Computed values

ωB97X-D3(BJ) predicts that the gas-phase reaction RhF6 + HCOOH → Rh(HCOO)F5 + HF has a transition-state entropy at 298 K and 1 bar (relative to the separated reactants, quartet path, step 1 of 3) of -128.7 J/(mol K) and a zero-point contribution to the transition-state enthalpy (relative to the separated reactants, quartet path, step 1 of 3) of -1.6 kJ/mol.
ωB97X-D3(BJ) gives the gas-phase reaction IrF6 + PH3 → Ir(PH2)F5 + HF a transition-state entropy at 298 K and 1 bar (relative to the separated reactants, quartet path, step 2 of 2) of -91.1 J/(mol K) and a zero-point contribution to the transition-state enthalpy (relative to the separated reactants, quartet path, step 2 of 2) of 1.1 kJ/mol.